First-principles data

KRbAg2O4 (Amm2) by DFT-r2SCAN (remark: doubtful) => harmonic mean of the directional hole effective masses 3.955 m0
Ca2IrZn6(0001) (P-3m1), film 17.9 angstroms in thickness by MACE-MPA-0 (machine-learned potential) => surface formation energy 0.8 J/m2
Co2PtNi2, film, in (10-11) orientation,, approximately 9 Å thick, indexed in the ordered unit cell, with Mn on the outermost Co sites by DFT-r2SCAN => work function 4.5 eV
ZrS2, film, in (001) orientation,, ≈13-Å-thick layer by DFT-r2SCAN => IP 6.1 eV